{"compound": "TaTi₂Si₄Ge₂", "space_group": "#5", "method": "WC", "remark": "doubtful: it includes the strain energy of another functional's geometry", "E_f [eV atom⁻¹]": -0.54}
{"compound": "AlZnNi₄Zr₂", "space_group": "#164", "method": "MS-B86bl", "remark": "doubtful: it includes the strain energy of another functional's geometry", "E_f [eV atom⁻¹]": -0.54}